Crystal & Method & R_Ru–H (reacting bond in reactant 1) [Å] & Mayer's bond order for the reacting ruthenium-hydrogen bond in the first-listed reactant & Hirshfeld partial charge on the Ru atom of the first reactant [e] & Length of the hydrogen–chlorine bond that reacts in the second reactant [Å] & Mayer bond order (MBO) of the reactive H–Cl bond in the second reactant \\
\hline
reaction of RuH2(PF3)4 with HCl to form RuHCl(PF3)4 and H2 in the gas phase & ωB97X-D3(BJ) & 1.63 & 0.80 & -0.03 & 1.28 & 0.99 \\